Simulation summary

bare amorphous HfO2 substrate, surface Hf atom (bonded to 5 O, and to O of the adsorbate; 1.7 Å below the adsorbate-free surface's top heavy atom) beside reacted acetic acid (split into C2H3O2 (on Hf) and H (on O)), surface coverage 0.84 nm⁻² | r2SCAN ΔSCF on r2SCAN+rVV10 geometries (remark: its lab check passed, but had no case like this; one small patch, and a learned potential made the glass; other products may be lower; less sure for a transition metal in a compound) | XPS chemical shift of Hf 4f7/2 from the substrate component 0.25 eV | Hf 4f7/2 BE shift from the substrate line (initial-state part only) 0.16 eV | final-state term of ΔEB(Hf 4f7/2) relative to the substrate peak 0.09 eV